zinc blende silicon carbide, In-for-Si substitution (InSi), charge state -1 by PBEsol (partly with r²SCAN force constants) + T-matrix (remark: not checked against measurements; the defect's scattering is probably a little low; a weak resonance can come from the cell's size; from a small supercell, whose images affect the defect strongly) => phonon-scattering resonance frequency f_res 4.2 THz